Computed values

crystal & system & theory & remark & atoms-in-molecules (AIM) charge of the reacting Ru atom at the transition state [e] & atoms-in-molecules (AIM) charge of the reacting Hf atom at the transition state [e] & atoms-in-molecules (AIM) charge of the reacting I atom at the transition state [e] \\
\hline
bare Ru(0001) & reaction HfI4 → HfI3* + I*, 1.01 nm² cell & r2SCAN+rVV10 & other bonds change too & 0.01 & 1.55 & -0.34 \\